{"compound": "substitutional Cl at the N site in an amorphous HfO₂ stack between TiN(001) electrodes", "system": "in the electrode's outer plane at interface 1, at a site bonded to 5 Ti, 8.6×10¹³ per cm²", "method": "PBEsol", "remark": "one site in one model; only its sign was checked against measurements", "shift of the metal/oxide barrier for electrons (positive toward higher effective work function) [eV]": -0.03}